Simulation summary

tetragonal Ni₂Pd₃Cu₃ in P4mm, double counting: fixed, bands: r2scan, kelvin: 600 by r²SCAN+DMFT at 600 K with a fixed double counting, paramagnetic => paramagnet's gap by DMFT 0.0 eV, paramagnet's largest lasting local moment along one axis by DMFT 0.40 μB, largest instantaneous local moment along one axis by DMFT 1.03 μB
cubic Be₄Ge₅Sb₆Te in F-43m by HSEsol => net magnetic moment 0.00 μB/atom
tetragonal Ga₃SbAs₂ in P4₂/mmc by r²SCAN+rVV10 => formation energy -0.17 eV/atom
tetragonal ScHf₂TiGe₂ in P-4m2 by DFT-r2SCAN => bulk modulus 124 GPa
trigonal Be₃WMo₂N₆ in P3m1 by DFT-r2SCAN => Debye mean of the sound speeds 5.49 km/s, highest sound speed in any direction 9.34 km/s, lowest sound speed in any direction 4.26 km/s, acoustic impedance of a polycrystal 64.8 MRayl, least lattice thermal conductivity at 300 K by Cahill's model 1.66 W/(m K)
tetragonal MgPd₄Pt₃₅ in I4/m by DFT-r2SCAN => formation energy -0.08 eV/atom
triclinic Sb₂SiTe₅ in P-1 by r²SCAN+rVV10 => formation energy -0.11 eV/atom
hexagonal LaRh₂ in P6/mmm by DFT-r2SCAN => density 8.66 g/cm³, cohesive energy 5.44 eV/atom, states at Fermi level 0.976 per eV per atom
tetragonal GaS₂ in P-4m2 by r²SCAN+rVV10 => formation energy -0.38 eV/atom
triclinic YZn₂MoO₆ in P1 by DFT-r2SCAN => volume 11.7 Å³/atom
rhombohedral Hf₃S₅ in R-3m by r²SCAN+rVV10 => density 7.04 g/cm³, energy above competing phases 1 meV/atom, cohesive energy 6.23 eV/atom, states at Fermi level 0.31 per eV per atom
monoclinic BaV₃Rh₅ in P2₁/m by DFT-r2SCAN => volume 18.7 Å³/atom
Li3Mg(CO3)(PO4) in P-1 by DFT-HSE06 => theoretical band gap 7.35 eV
monoclinic TlCd₅O(OH)₆F₅(1 0 0) surface in Pm by r²SCAN+rVV10 => surface energy 0.74 J/m2
TaSiO4 in Pmma by DFT-r2SCAN => formation energy -2.79 eV/atom
Sr12Co4MnGa6IrAs6O18 in C222, double counting: following, bands: r2scan, kelvin: 600 by r²SCAN+DMFT at 600 K => magnetic ions' share of the states at the poorer edge of the gap by DMFT, taken as 0 if there is no gap or a wide band sets it 0.00 %